Simulation summary

rev-vdW-DF2 run on the reaction NHNH* → 2 NH* on Rh(100) finished: transition-state N–N bond length for the bond being broken = 2.06 Å, magnitude of the TS imaginary frequency with the slab atoms held fixed = 426 1/cm, net atomic Bader charges summed over the adsorbate in the transition state = -0.75 e, ZPE(TS) − ZPE(reactant state) = -0.12 eV